Calculated properties

zinc-blende SnGe by LDA => relative energy vs. the P2/c polymorph -79.17 meV atom⁻¹